{"formula": "Ba2ScO3F", "sg": "I4mm", "xc": "r2SCAN with HSE06 band edges", "p-type pinning energy E_pin(p) − E_VBM [eV]": 0.74, "EC − EF at the n-type dopability limit [eV]": 0.97}
{"formula": "2H-molybdenum diselenide", "sg": "P63/mmc", "case": "(Mo_Se + Se_Mo) defect complex, charge: 0", "xc": "r2SCAN+rVV10", "remark": "ends as another defect, in which an exchanged atom lies far from the site that it was given", "ΔE for site exchange of a nearby atom pair [eV]": 7.86}
{"formula": "Ir2 Rh1 Y4", "sg": "R-3m", "case": "(01-12) face, outermost layer 2 Y, subsurface 2 Ir", "xc": "DFT-r2SCAN", "E_vac − EF [eV]": 2.61}
{"formula": "spinel CdSc2Se4", "case": "(111) face, outermost layer a half layer of Sc, subsurface Cd, from the bulk band edges", "xc": "DFT-HSE06", "electron affinity [eV]": 3.95}
{"formula": "Gd1 O24 Y15", "sg": "C2", "case": "(001) face, outermost layer YO2, subsurface O, 2 Y, O, YO2, YO3 and GdY, from the bulk band edges", "xc": "DFT-r2SCAN", "E_vac − E_VBM [eV]": 5.20}
{"formula": "BaYCuS3", "sg": "Cmcm", "case": "neutral Y vacancy, Y-rich", "xc": "DFT-r2SCAN", "energy of formation [eV]": 8.35}
{"formula": "Zn2SeS", "sg": "P3m1", "case": "Se vacancy, in the growth that favours it most", "xc": "r2SCAN with HSE06 band edges", "defect formation energy ΔHD,q (q = +2, EF = EV) [eV]": -0.48, "defect formation energy ΔHD,q (q = +1, EF = EV) [eV]": 1.13, "defect formation energy ΔHD,q (q = 0, EF = EV) [eV]": 1.75, "defect formation energy ΔHD,q (q = -1, EF = EV) [eV]": 4.39, "defect formation energy ΔHD,q (q = -2, EF = EV) [eV]": 6.70}
{"formula": "zinc-blende GaSb", "sg": "F-43m", "case": "Te on Sb's site next to a vacancy of Ga", "xc": "DFT-HSE06", "complex binding energy for EF at the VBM (> 0 is attractive) [eV]": 0.71, "complex binding energy for EF at midgap (> 0 is attractive) [eV]": 1.05, "complex binding energy for EF at the CBM (> 0 is attractive) [eV]": 1.08, "complex binding energy for neutral defects (> 0 is attractive) [eV]": 1.47}
{"formula": "C4H6HgN8", "sg": "I41/a", "case": "(100) face, outermost layer a half layer of N, subsurface CH", "xc": "r2SCAN+rVV10", "surface energy per unit area [J/m^2]": 0.47}
{"formula": "Ca1 F6 Zn2", "sg": "P-31m", "case": "(10-10) face, outermost layer a half layer of CaF2, subsurface Zn", "xc": "DFT-r2SCAN", "energy of filled surface states above the top of the valence band [eV]": 0.30, "direction-averaged surface stress (tensile positive) [N/m]": -0.3}
{"formula": "Ca2 Ga1 Nb1 O6", "sg": "C2/m", "case": "(111) face, outermost layer 2 O, subsurface O, from the bulk band edges", "xc": "DFT-r2SCAN", "electron affinity [eV]": 2.90}
{"formula": "baddeleyite (zirconia)", "case": "calcium–carbon complex (Ca(Zr)–C(O))", "xc": "DFT-HSE06", "remark": "the host may rearrange around C_O–Ca_Zr(+2)", "M_tot (q = +2) [μ_B]": 0}
{"formula": "La3BiO6", "sg": "R-3", "case": "(21-34) surface, ending in LaO2 over La, from the bulk band edges", "xc": "DFT-HSE06", "E_vac − E_VBM [eV]": 4.10}
{"formula": "La1 O1 Sb1 Zn1", "sg": "P4/nmm", "case": "lanthanum vacancy defect (Vac(La)), at the defect's most favorable μ limit", "xc": "r2SCAN with HSE06 band edges", "defect formation energy ΔHD,q (q = 0, EF = EV) [eV]": 2.01, "defect formation energy ΔHD,q (q = -1, EF = EV) [eV]": 2.02, "defect formation energy ΔHD,q (q = -2, EF = EV) [eV]": 2.07, "defect formation energy ΔHD,q (q = -3, EF = EV) [eV]": 2.18}
{"formula": "α-hafnium oxide phosphate", "sg": "C2/m", "case": "(001) face, outermost layer HfO3, subsurface OP, from the bulk band edges", "xc": "DFT-HSE06", "E_vac − E_VBM [eV]": 7.47}
{"formula": "bixbyite indium oxide", "case": "vacancy–magnesium complex (Vac(O)–Mg(In))", "xc": "DFT-r2SCAN", "relative energy of the most stable configuration found at 4.78 Å separation (q = +1, closest pair set to zero) [eV]": 0.50, "relative energy of the most stable configuration found at 4.98 Å separation (q = +1, closest pair set to zero) [eV]": 0.39}
{"formula": "Pt1 Si1 Sr1", "sg": "P213", "case": "(100) face, outermost layer Si, subsurface Sr", "xc": "DFT-r2SCAN", "surface energy per unit area [J/m^2]": 1.27}
{"formula": "Co0.75Mg0.25CrO4", "sg": "Cmcm", "case": "statistically disordered mixed crystal", "xc": "r2SCAN+U", "mean absolute spin magnetic moment within Co atomic spheres [μ_B]": 2.58}
{"formula": "BaAgAs", "sg": "P63/mmc", "case": "La on Ba's site", "xc": "DD-RSH-CAM", "(+1/0) defect level above the top of the valence band [eV]": 0.70, "(+1/0) defect level below the bottom of the conduction band [eV]": 0.00}
{"formula": "Be(H2PO2)2", "sg": "P41212", "case": "(104) surface, ending in H over H4O, from the bulk band edges", "xc": "r2SCAN+rVV10", "electron affinity [eV]": 0.77}
{"formula": "In2 O9 Sc4", "sg": "P-3c1", "case": "substitutional tin on the indium site (Sn(In)), at the defect's most favorable μ limit", "xc": "r2SCAN with HSE06 band edges", "defect formation energy ΔHD,q (q = +1, EF = EV) [eV]": -3.22, "defect formation energy ΔHD,q (q = -1, EF = EV) [eV]": 5.40}
{"formula": "C8H6Br2CdN4", "sg": "Cmcm", "case": "(011) face, outermost layer 2 H, subsurface 4 H, from the bulk band edges", "xc": "DFT-HSE06", "E_vac − E_VBM [eV]": 6.92}
{"formula": "Co5 Si3 Y1", "sg": "P63/m", "xc": "DFT-r2SCAN", "E_f [eV per atom]": -0.49}
{"formula": "Te(O0.625S0.375)2", "sg": "P41212", "case": "statistically disordered mixed crystal", "xc": "DFT-r2SCAN", "remark": "The cell didn't keep the structure that is given, since its atoms moved up to 1.7 Å from their sites and it was strained by 5%, so its values are those of a distorted form", "ΔH_mix [meV per atom]": 76.6, "interaction parameter Ω [eV per shared site]": 0.490, "theoretical density [g/cm³]": 4.58, "(V − V_Vegard)/V_Vegard [%]": 8.6}